Within HSE06 with spin-orbit coupling where it matters, at 300 K, ScAgS2 (Pnma) (carriers: holes) is found to have a density-of-states mass of the holes in HSE06 of 0.81 mₑ. Within HSE06 with spin-orbit coupling where it matters, at 300 K, Mg3SbN (Pm-3m) is found to have a density-of-states mass of the holes in HSE06 of 0.56 mₑ. Within HSE06 with spin-orbit coupling where it matters, at 300 K, Ga2CdP4H4 (I-4) is found to have a density-of-states mass of the holes in HSE06 of 0.88 mₑ. Within HSE06 with spin-orbit coupling where it matters, at 300 K, Al4As3P (I-42m) is found to have a density-of-states mass of the holes in HSE06 of 0.97 mₑ. AlSiCN (Pmc21) (carriers: holes) was studied in HSE06 with spin-orbit coupling where it matters, at 300 K, where its density-of-states mass of the holes in HSE06 equals 1.22 mₑ. PbSrS2 (R-3m) was studied in HSE06 with spin-orbit coupling where it matters, at 300 K, where its density-of-states mass of the holes in HSE06 equals 0.38 mₑ. Within HSE06 with spin-orbit coupling where it matters, at 300 K, rock-salt GaN (Fm-3m) is found to have a density-of-states mass of the holes in HSE06 of 5.40 mₑ. Cu2MgSiTe4 (I-42m) was studied in HSE06 with spin-orbit coupling where it matters, at 300 K, where its density-of-states mass of the holes in HSE06 equals 0.59 mₑ. Hf2N2Te (Immm) (carriers: holes) was studied in HSE06 with spin-orbit coupling where it matters, at 300 K, where its density-of-states mass of the holes in HSE06 equals 2.12 mₑ. BeZnMg2Te4 (I-4) was studied in HSE06 with spin-orbit coupling where it matters, at 300 K, where its density-of-states mass of the holes in HSE06 equals 0.99 mₑ. Within HSE06 with spin-orbit coupling where it matters, at 300 K, Zn2CdMg2S5 (C2) is found to have a density-of-states mass of the holes in HSE06 of 1.98 mₑ. Within HSE06 with spin-orbit coupling where it matters, at 300 K, AlSi3C3N (Pmn21) (carriers: holes) is found to have a density-of-states mass of the holes in HSE06 of 1.01 mₑ. zinc-blende aluminum phosphide was studied in HSE06 with spin-orbit coupling where it matters, at 300 K, where its density-of-states mass of the holes in HSE06 equals 1.58 mₑ. Within HSE06 with spin-orbit coupling where it matters, at 300 K, Ga3PSe3 (C2221) (carriers: holes) is found to have a density-of-states mass of the holes in HSE06 of 0.56 mₑ. In2BaTe4 (Cccm) (carriers: holes) was studied in HSE06 with spin-orbit coupling where it matters, at 300 K, where its density-of-states mass of the holes in HSE06 equals 0.52 mₑ. Within HSE06 with spin-orbit coupling where it matters, at 300 K, YTa3N6 (P21/m) is found to have a density-of-states mass of the holes in HSE06 of 0.61 mₑ. aluminum sulfide (Al2S3) (R-3c) was studied in HSE06 with spin-orbit coupling where it matters, at 300 K, where its density-of-states mass of the holes in HSE06 equals 2.73 mₑ. Within HSE06 with spin-orbit coupling where it matters, at 300 K, AgTmSe2 (P212121) (remark: without spin-orbit coupling) is found to have a density-of-states mass of the holes in HSE06 of 0.56 mₑ. Be4Zn2CdMgTe8 (P1) was studied in HSE06 with spin-orbit coupling where it matters, at 300 K, where its density-of-states mass of the holes in HSE06 equals 0.47 mₑ. Mg6SbAsN2 (Fm-3m) was studied in HSE06 with spin-orbit coupling where it matters, at 300 K, where its density-of-states mass of the holes in HSE06 equals 0.65 mₑ. Within HSE06 with spin-orbit coupling where it matters, at 300 K, AlSb (F-43m) is found to have a density-of-states mass of the holes in HSE06 of 0.61 mₑ. BeAg2SiSe2S2 (C2) was studied in HSE06 with spin-orbit coupling where it matters, at 300 K, where its density-of-states mass of the holes in HSE06 equals 1.05 mₑ. Within HSE06 with spin-orbit coupling where it matters, at 300 K, Mg3PN (Pnma) (carriers: holes) is found to have a density-of-states mass of the holes in HSE06 of 0.57 mₑ. Cd7MgTe8 (F-43m) was studied in HSE06 with spin-orbit coupling where it matters, at 300 K, where its density-of-states mass of the holes in HSE06 equals 0.86 mₑ. Mg2SrAs2 (Pnma) was studied in HSE06 with spin-orbit coupling where it matters, at 300 K, where its density-of-states mass of the holes in HSE06 equals 0.92 mₑ. chalcopyrite AlGaAs2 was studied in HSE06 with spin-orbit coupling where it matters, at 300 K, where its density-of-states mass of the holes in HSE06 equals 0.74 mₑ. InMg4PTe4 (Cmc21) (carriers: holes) was studied in HSE06 with spin-orbit coupling where it matters, at 300 K, where its density-of-states mass of the holes in HSE06 equals 1.08 mₑ. Al2Be3ZnAg2Te8 (P1) was studied in HSE06 with spin-orbit coupling where it matters, at 300 K, where its density-of-states mass of the holes in HSE06 equals 0.47 mₑ. ZrBe4N4 (C2/c) (carriers: holes) was studied in HSE06 with spin-orbit coupling where it matters, at 300 K, where its density-of-states mass of the holes in HSE06 equals 2.03 mₑ. Within HSE06 with spin-orbit coupling where it matters, at 300 K, AlBe2AgTe4 (I-4) is found to have a density-of-states mass of the holes in HSE06 of 0.44 mₑ. Within HSE06 with spin-orbit coupling where it matters, at 300 K, Cu8SiS6 (Pmn21) is found to have a density-of-states mass of the holes in HSE06 of 1.42 mₑ. Within HSE06 with spin-orbit coupling where it matters, at 300 K, ZnMgSi2As4 (I-4) is found to have a density-of-states mass of the holes in HSE06 of 0.36 mₑ.